Simulation summary

With DFT (r2SCAN), we obtain for V3W3Mo (No. 2) a calculated VBM–CBM gap of 0.00 eV.

With hybrid DFT (HSE06), we obtain for C32H20Cl4Cu2N2O8 (No. 12) a calculated VBM–CBM gap of 3.89 eV.

Calculations on Zr4BBr6 (Pbam) with hybrid DFT (HSE06) yield a calculated VBM–CBM gap of 0.00 eV.

Calculations on CH8N4O4S (No. 2) with r2SCAN+rVV10 yield a calculated VBM–CBM gap of 5.82 eV.

Calculations on InNb4Te8 (No. 44) with hybrid DFT (HSE06) yield a calculated VBM–CBM gap of 0.62 eV.

Calculations on CoPd3Te8 (No. 12) with r2SCAN+rVV10 yield a calculated VBM–CBM gap of 0.00 eV.

With hybrid DFT (HSE06), we obtain for K3Tl3MgBr8 (No. 166) a calculated VBM–CBM gap of 4.30 eV.

With DFT (r2SCAN), we obtain for KSrVO4 (potassium strontium vanadate) (No. 19) a calculated VBM–CBM gap of 4.27 eV.

Calculations on Ba3MoO6 (No. 148) with DFT (r2SCAN) yield a calculated VBM–CBM gap of 2.78 eV.

With hybrid DFT (HSE06), we obtain for Ba6Nb5S17 (No. 1) a calculated VBM–CBM gap of 0.53 eV.

Calculations on Ca2InO3F (No. 129) with hybrid DFT (HSE06) yield a calculated VBM–CBM gap of 3.64 eV.

Calculations on Ca2HfO4 (No. 55) with hybrid DFT (HSE06) yield a calculated VBM–CBM gap of 5.46 eV.